Fe1 Ge1 Ti1 (P-62m, no. 189) was studied in r²SCAN, where its NN Fe–Ge separation equals 2.39 Å and its NN Ti–Ge separation equals 2.62 Å.
CaMn2PN (Cmcm) was studied in r²SCAN, where its shear modulus equals 67.8 GPa, its modulus of elasticity equals 155 GPa, its Poisson's ratio (μ) equals 0.14, its ρ equals 4.46 g/cm³, its bulk modulus B equals 71.0 GPa and its universal anisotropy equals 0.17.
Within r²SCAN+rVV10, As2 Ba2 Bi1 (Cmmm, no. 65) is found to have a formation energy from the elements of -1.04 eV per atom.
Ir5 Mn1 Rh2 (I4/mmm, no. 139) was studied in r²SCAN, where its average interband ε₂ between 800 and 2500 nm equals 97.
ferruccite (NaBF4) (Cmcm) was studied in r²SCAN shifted to the HSE06 gap, where its photon energy hν at the 1 per micron onset of direct absorption equals 11.16 eV, its calculated absorption onset relative to the band gap equals 0.62 eV, its photon energy hν at the 10 per micron onset of direct absorption equals 11.61 eV, its absorption coefficient at 589 nm from direct transitions equals 0.00 per μm and its ideal solar cell efficiency for a 0.5 μm thick absorber with direct absorption only equals 0.0 %.
Ca2 La1 Rh9 (R-3m, no. 166) was studied in r²SCAN, where its worst-axis ρ<sub>0λ</sub> equals 22.3 ×10⁻¹⁶ Ω m².
Within r²SCAN, Mg8 Ni1 Rh2 (C2/m, no. 12) is found to have an interband contribution to ε<sub>2</sub> at 3 eV of 13 and an interband contribution to ε<sub>2</sub> at 5 eV of 4.0.
Na2SeO4 (Fddd) was studied in r²SCAN, where its rate of change of the band gap with pressure equals 44.3 meV/GPa, its calculated bandgap volume deformation potential α<sub>V</sub> equals -1.88 eV, its calculated logarithmic volume derivative of the minimum direct bandgap equals -2.34 eV and its bulk modulus B equals 42.5 GPa.
Within r²SCAN, Ga1 Pd9 V2 (P4/mmm, no. 123) is found to have a vanadium electric field gradient (V<sub>zz</sub>) of -2.06 ×10²¹ V/m², an electric field gradient asymmetry η at the vanadium nucleus of 0.00, an unsigned quadrupole coupling constant (QCC) of V of 2.59 MHz, a position of the highest-frequency peak in the vanadium NQR spectrum of 0.554 MHz, a gallium electric field gradient (V<sub>zz</sub>) of 0.64 ×10²¹ V/m² and an electric field gradient asymmetry η at the gallium nucleus of 0.00.
Within r²SCAN+U, Ca2 Cu1 F6 (Cmce, no. 64) is found to have a NN Cu–F separation of 1.90 Å and a NN Ca–F separation of 2.31 Å.
Within r²SCAN, Y4GeAs2Se (P2/m) is found to have a germanium electric field gradient (V<sub>zz</sub>) of 1.92 ×10²¹ V/m², an electric field gradient asymmetry η at the germanium nucleus of 0.80, an unsigned quadrupole coupling constant (QCC) of Ge of 9.10 MHz, a position of the highest-frequency peak in the germanium NQR spectrum of 1.44 MHz, a selenium electric field gradient (V<sub>zz</sub>) of -2.52 ×10²¹ V/m² and an electric field gradient asymmetry η at the selenium nucleus of 0.20.
KCeRhS3 (P21/m) was studied in r²SCAN+rVV10, where its magnetic moment equals 0.00 Bohr magnetons per atom.
Al1 Co2 In1 Mn2 Ni2 (P-4m2, no. 115) was studied in r²SCAN, where its unsigned quadrupole coupling constant (QCC) of Ni equals 0.943 MHz, its position of the highest-frequency peak in the nickel NQR spectrum equals 0.540 MHz, its indium electric field gradient (V<sub>zz</sub>) equals -0.26 ×10²¹ V/m², its electric field gradient asymmetry η at the indium nucleus equals 0.00, its unsigned quadrupole coupling constant (QCC) of In equals 4.84 MHz and its position of the highest-frequency peak in the indium NQR spectrum equals 0.806 MHz.
O9 Tc2 V1 (Cmc2<sub>1</sub>, no. 36) was studied in r²SCAN+rVV10, where its vanadium electric field gradient (V<sub>zz</sub>) equals 1.09 ×10²¹ V/m², its electric field gradient asymmetry η at the vanadium nucleus equals 0.71, its unsigned quadrupole coupling constant (QCC) of V equals 1.37 MHz and its position of the highest-frequency peak in the vanadium NQR spectrum equals 0.278 MHz.
Within r²SCAN, Ga6 La1 Ru1 (P4/mmm, no. 123) is found to have a reflection dip wavelength λ<sub>dip</sub> of 430 nm and a R at the reflectance dip of 50 %.
Ca2 Rh1 Sr1 Y1 (P4/mmm, no. 123) was studied in r²SCAN, where its per-atom electron population of the occupied Y(4d) states equals 2.1, its centroid of the occupied Y 4d PDOS (E<sub>F</sub> = 0) equals -1.41 eV, its per-atom electron population of the occupied Rh(4d) states equals 8.8 and its centroid of the occupied Rh 4d PDOS (E<sub>F</sub> = 0) equals -2.27 eV.